{"formula": "a-InGaZnO4 at a low density of 5.24 g/cm³", "case": "O atom (bonded to 1 In, 1 Ga and 1 Zn; 2.90 Å from the defect) at interstitial H (charge +1; as a hydroxyl; nearest metals Zn at 2.6 Å, In at 2.6 Å, In at 2.7 Å, Zn at 2.9 Å and Zn at 3.1 Å)", "xc": "HSE06 on r2SCAN geometries", "remark": "such values missed their lab check; a learned potential made the glass", "¹⁷O quadrupolar coupling constant C_Q [MHz]": 5.48}